We ran r2SCAN on MgZnO2 [P63mc] (at 1.5 GPa) and found that its average volume per atom is 11.7 Å3/atom.
We ran PET-OMat-S (machine-learned potential) on CaAg3Ge [P4mm] (remark: without LO-TO splitting) and found that its maximum zone-center phonon frequency (no LO-TO splitting) is 205 cm⁻¹.